Computed values

## monoclinic bismuth dioxide (100) on a hexagonal gallium nitride (11-20) substrate
r2SCAN+rVV10 results
work of separation: 1.00 J/m²
shortest distance across: 2.01 Å
interface dipole: -1.65 eV

## cubic LaPd3(110) on a sillenite bismuth silicon oxide (110) substrate
r2SCAN+rVV10 results
remark: this method failed a lab check: work of separation
work of separation: 2.24 J/m²

## hexagonal lead iodide (0001) [4H polytype] on an orthorhombic PdP2O6(210) substrate
r2SCAN+rVV10 results
work of separation: 0.848 J/m²
shortest distance across: 2.30 Å
interface dipole: -1.86 eV

## cubic FeCo(110) on a trigonal tantalum hemicarbide (0001) substrate
r2SCAN+rVV10 results
work of separation: 5.37 J/m²
shortest distance across: 2.48 Å
contact potential: 0.152 eV

## hexagonal cadmium sulfide (10-10) on a tetragonal barium trisulfide (101) substrate, coincidence cell 2
r2SCAN+rVV10 results
work of separation: 0.600 J/m²
shortest distance across: 2.64 Å
interface dipole: 1.25 eV

## hexagonal Zr5Ge3(10-10) on an orthorhombic calcium zirconate (100) substrate
r2SCAN+rVV10 results
remark: this method failed a lab check: work of separation
work of separation: 2.35 J/m²

## tetragonal titanium hydride (101) on a tetragonal zinc germanium phosphide (101) substrate
r2SCAN+rVV10 results
remark: this method failed a lab check: work of separation
work of separation: 1.29 J/m²

## zinc-blende beryllium telluride (100) on a tetragonal barium tungstate (001) substrate
r2SCAN+rVV10 results
work of separation: 1.21 J/m²
shortest distance across: 1.65 Å
interface dipole: 2.50 eV